wurtzite GaN (P63mc), Ge on Ga's site next to a vacancy of Ga, charge -1, spin 1/2, about Cs symmetry, nucleus: Ga with 4 N at 1.95 to 1.96 Å, 2.94 Å from the atom with the most spin by PBEsol on HSE06 geometries (remark: the isotropic part lacks core polarization) => Fermi contact term for ⁶⁹Ga -5.91 MHz, anisotropic part (A∥ − a_iso)/2 of the ⁶⁹Ga hyperfine interaction 0.35 MHz